Calculated properties

PBE+D3(BJ) run on MoTe8W3 in #6, (001)-plane biaxial strain: +1% finished: calculated bandgap = 0.0 eV